Calculated properties

Calculations on the electron-induced loss of a singly charged chlorine cation from gas-phase ZrCl$_3$(OCH$_2$CF$_3$) leaving neutral ZrCl$_2$(OCH$_2$CF$_3$) and 2 free electrons with r²SCAN-D4//ωB97X-D3(BJ) (remark: not checked against measurements) yield an E$_{th}$ (thermochemical, 0 K) of 18.03 eV.
With harmonic transition-state theory on optB88-vdW//rev-vdW-DF2, we obtain for the reaction Si3H8* + Cl* → SiH3SiH2SiH2* + HCl* on Si-terminated IrSi(011) (axes b < a < c) (remark: the same calculation in rev-vdW-DF2 missed its lab check on barriers; only an estimate, as no saddle converged; further bonds break past the saddle) a log10 of the site-normalized forward rate constant in s⁻¹ at unit coverages, 200 °C of 6.6, a log10 of the site-normalized forward rate constant in s⁻¹ at unit coverages, 300 °C of 7.5 and a log10 of the site-normalized forward rate constant in s⁻¹ at unit coverages, 400 °C of 8.1.
With r²SCAN+rVV10, we obtain for SiH3(NiPr2) adsorbed on amorphous SiO2 with 4.1 OH per nm² (coverage 0.69 per nm², intact) (remark: one small patch, and a learned potential made the glass; the surface is metastable, as it has a lower form; at best metastable, as a reacted form is lower in r2SCAN+rVV10) a Bader charge on the adsorbate (net, positive for electron loss) of 0.12 e and an E$_{vac}$(after adsorption) − E$_{vac}$(before adsorption) of -0.58 eV.
With transition-state theory on rev-vdW-DF2//r²SCAN+rVV10, we obtain for the reaction C6H6N* + H2 → aniline + H* at a full inhibitor layer of aniline (bound by aniline + OH* → C6H6N* + H2O; 3.9 per nm²) on amorphous Ta2O5 with 4.7 OH per nm² (1.27 nm² cell, gas at 10 Pa) (remark: r2SCAN+rVV10 missed its lab check on layers' densities and losses; one patch of a glass that a learned potential made; the slab has a lower form) an Arrhenius parameter E$_a$ for the rate constant from the adsorbed state at 250 °C of 1.22 eV, a log10(k/s⁻¹) from the adsorbed state at 250 °C of -0.3, a log10 of the rate constant of the reverse reaction in s⁻¹ at 250 °C of 10.2 and a log10 of the reaction probability per impingement at T = 250 °C of -14.8.